Calculated properties

B3LYP-D4/C-PCM gives the first intermediate (IM1) of the aqueous In(OH)$_2$(H$_2$O)-SbH$_2$ + HBr reaction (In–Sb cleavage, InSb cluster model) (3 further explicit waters, etchant at 1 mol/L, its parts already together, a path on which the metal first binds the new group; at this point: with the bond whole and a new group other than water on the metal) a In-Sb distance (bond to the leaving group) of 2.783 Å, a In-Br distance (new bond) of 2.618 Å and an angle between the new bond and the bond to the leaving group of 124 degrees.